compound; symmetry; case; theory; remark; specific surface energy [J m⁻²]
In2GaAlTe4; I-42m; (100) surface; r²SCAN+rVV10; -; 0.30
tetragonal Al₂ZnGeAs₄(110) surface; P4̄2m, No. 111; -; DFT-r2SCAN; -; 0.77
tetragonal Zn₄As₂Se(310) surface; I4̄2d, No. 122; -; r²SCAN+rVV10; -; 0.57
rhombohedral BeB₃₁ON₃₁(011̄2) surface; R3m, No. 160; -; DFT-r2SCAN; -; 2.83
Au3Zn; Cmce; (110) surface; DFT-r2SCAN; -; 0.98
BiAlTeO6; Pna21; (110) surface; DFT-r2SCAN; -; 0.93
BaSb3; C2/m; (100) surface; r²SCAN+rVV10; -; 0.57
trigonal Sc₃AgLi₂S₆(112̄1) surface; P31m, No. 157; -; DFT-r2SCAN; -; 0.53
orthorhombic Zn₂TaP₃(001) surface; Cmc2₁, No. 36; -; DFT-r2SCAN; may be polar; 0.52
Cs13LiMgGe16; P21/c; (021) surface; DFT-r2SCAN; may be polar; 0.26
Cu2CdGe5S12; I-4; (103) surface, another cut; DFT-r2SCAN; may be polar; 0.55
cubic Ga₃Ir₂Rh₂Mn(110) surface; F4̄3m, No. 216; -; DFT-r2SCAN; -; 1.81
Mg2SnSiP4; I-4; (103) surface; r²SCAN+rVV10; may be polar; 1.07
monoclinic ordered In₀.₅Ga₁.₅GeS(301̄) surface; C2, No. 5; -; DFT-r2SCAN; -; 0.67
hexagonal Ga₂Ni₃Ge(101̄0) surface; P6₃/mmc, No. 194; spin polarization neglected; DFT-r2SCAN; -; 1.60
KNbSe2; Cm; (110) surface; r²SCAN+rVV10; -; 0.52